First-principles data

[HSE06 hybrid DFT] BaFeRhP₂ (No. 119), uniaxial strain ∥ [001]: -0.5%: electronic density of states near the Fermi level (within about 0.2 eV) = 0.250 states/eV per atom, strain energy = 0.158 meV atom⁻¹, axial stress under uniaxial loading (tensile positive) = -0.562 GPa